First-principles data

Q: What does r2SCAN meta-GGA give for the GeSi3Ti2 (1 1 2) surface in Pmmn, no. 59?
A: The surface energy is 1.56 J/m².

Task: estimate the r2SCAN meta-GGA result for the (10-14) surface plane of magnesium cadmium sulfide Mg2CdS3 in P-3m1, no. 164.
Answer: surface energy 0.45 J/m²

Q: What does r2SCAN meta-GGA give for the (0001) surface plane of strontium scandium zirconium nitride SrScZr2N4 in R-3m, no. 166?
A: The surface energy is 1.25 J/m².

Q: What does r2SCAN+rVV10 give for the (1 0 3) surface plane of calcium yttrium oxide CaY2O2 in I4/mmm, no. 139?
A: The surface energy is 0.78 J/m².

Q: What does r2SCAN meta-GGA give for the (10-11) surface plane of nickel cobalt tin telluride NiCo3Sn6Te6 in R-3, no. 148?
A: The surface energy is 0.56 J/m².

Task: estimate the r2SCAN meta-GGA result for the (001) surface of AgIn(SO4)2 in C2/m.
Answer: surface energy 0.33 J/m²

Q: What does DFT (PBEsol) give for the (1 1 0) surface plane of titanium germanide Ti4Ge3 in I-43d, no. 220?
A: The surface energy is 2.11 J/m².

Task: estimate the r2SCAN meta-GGA result for the (0 0 1) surface plane of sodium zinc selenide Na4Zn3Se5 in Pnma, no. 62.
Answer: surface energy 0.41 J/m²

Task: estimate the r2SCAN meta-GGA result for the (1 0 0) surface plane of cobalt phosphide CoP in Pbca, no. 61 (spin polarization neglected).
Answer: surface energy 0.93 J/m²

Q: What does DFT (PBEsol) give for the (1 0 -2) surface plane of yttrium bismuth oxide Y3BiO3 in C2/m, no. 12?
A: The surface energy is 0.80 J/m².

Q: What does r2SCAN meta-GGA give for the InN6P3 (1 0 1) surface in I-42d, no. 122?
A: The surface energy is 1.88 J/m².

Task: estimate the r2SCAN meta-GGA result for the AgAlBLiS4 (2 1 1) surface in I-4, no. 82.
Answer: surface energy 0.54 J/m²